Simulation summary

According to r2SCAN, Ba<sub>2</sub>Ir<sub>3</sub>AgSn<sub>4</sub> (P-4m2, no. 115) has an electrons per atom (filled shells, Sn 5s) of 1.5, a band centre from the Fermi level (filled shells, Sn 5s) of -7.64 eV, an electrons per atom (filled shells, Sn 5p) of 2.9 and a band centre from the Fermi level (filled shells, Sn 5p) of -3.02 eV.
At the r2SCAN level, BiGaSbO<sub>6</sub> (P-31c, no. 163) shows an electrons per atom (filled shells, O 2p) of 5.0 and a band centre from the Fermi level (filled shells, O 2p) of -3.14 eV.
According to r2SCAN, ScHfGa<sub>2</sub> (Amm2, no. 38) has an electrons per atom (filled shells, Sc 3d) of 1.8, a band centre from the Fermi level (filled shells, Sc 3d) of -1.42 eV, an electrons per atom (filled shells, Hf 5d) of 3.0, a band centre from the Fermi level (filled shells, Hf 5d) of -1.71 eV, an electrons per atom (filled shells, Ga 4s) of 1.1 and a band centre from the Fermi level (filled shells, Ga 4s) of -6.59 eV.
According to r²SCAN+rVV10, C12H10Dy2O16 (P-1) has an electrons per atom (filled shells, O 2p) of 4.8 and a band centre from the valence band top (filled shells, O 2p) of -3.34 eV.
According to r2SCAN, SrP<sub>5</sub> (P2<sub>1</sub>, no. 4) has an electrons per atom (filled shells, P 3p) of 3.6 and a band centre from the valence band top (filled shells, P 3p) of -3.58 eV.
At the r²SCAN+rVV10 level, MoSeS3Cl (P-1) shows an electrons per atom (filled shells, Mo 4d) of 5.1, an electrons per atom (filled shells, Se 4p) of 3.8, a band centre from the valence band top (filled shells, Se 4p) of -3.14 eV, an electrons per atom (filled shells, S 3p) of 4.1, a band centre from the valence band top (filled shells, S 3p) of -3.34 eV and an electrons per atom (filled shells, Cl 3p) of 5.5.
At the r²SCAN+U+rVV10 level, RbV<sub>3</sub>Cl<sub>12</sub> (P-3, no. 147) shows an electrons per atom (filled shells, Rb 4p) of 6.0, a band centre from the Fermi level (filled shells, Rb 4p) of -10.25 eV, an electrons per atom (filled shells, V 3d) of 3.4, a band centre from the Fermi level (filled shells, V 3d) of -3.23 eV, an electrons per atom (filled shells, Cl 3p) of 5.4 and a band centre from the Fermi level (filled shells, Cl 3p) of -3.30 eV.
At the r2SCAN level, HfAuGe<sub>2</sub> (P4/nmm, no. 129) shows an electrons per atom (filled shells, Ge 4p) of 2.8 and a band centre from the Fermi level (filled shells, Ge 4p) of -3.47 eV.
According to r2SCAN, Mg<sub>2</sub>In<sub>3</sub>Ga<sub>4</sub> (C2/c, no. 15) has an electrons per atom (filled shells, In 5s) of 1.2, a band centre from the Fermi level (filled shells, In 5s) of -5.21 eV, an electrons per atom (filled shells, In 5p) of 2.1, a band centre from the Fermi level (filled shells, In 5p) of -3.68 eV, an electrons per atom (filled shells, Ga 4s) of 1.3 and a band centre from the Fermi level (filled shells, Ga 4s) of -5.72 eV.
At the r2SCAN level, BaCuSi<sub>2</sub>As<sub>3</sub> (Pnma, no. 62) shows an electrons per atom (filled shells, Ba 5p) of 6.0, a band centre from the valence band top (filled shells, Ba 5p) of -13.65 eV, an electrons per atom (filled shells, Cu 3d) of 9.8, a band centre from the valence band top (filled shells, Cu 3d) of -2.52 eV, an electrons per atom (filled shells, Si 3p) of 2.6 and an electrons per atom (filled shells, As 4s) of 1.7.
At the r²SCAN+rVV10 level, Tl<sub>5</sub>Te<sub>2</sub>Cl (I4/mcm, no. 140) shows an electrons per atom (filled shells, Tl 6s) of 1.8, a band centre from the valence band top (filled shells, Tl 6s) of -5.35 eV, an electrons per atom (filled shells, Tl 6p) of 1.1, an electrons per atom (filled shells, Te 5s) of 1.7, a band centre from the valence band top (filled shells, Te 5s) of -10.87 eV and an electrons per atom (filled shells, Te 5p) of 4.3.
At the r²SCAN+rVV10 level, Cs₂IrI₂Cl₄ (#139) shows an electrons per atom (filled shells, Cl 3p) of 5.5 and a band centre from the Fermi level (filled shells, Cl 3p) of -2.62 eV.